{"compound": "Sr₄La₂Bi₂Mg₃NiTa₂Sb₂O₂₄", "space_group": "P1̄, No. 2", "system": "(011) facet, against: InP", "method": "band alignment (HSE06, as a correction to r2SCAN)", "remark": "from the mean of two faces 1.0 eV apart; about 1.5 eV less on a face of like energy", "HSE06 conduction band offset relative to InP [eV]": 3.62}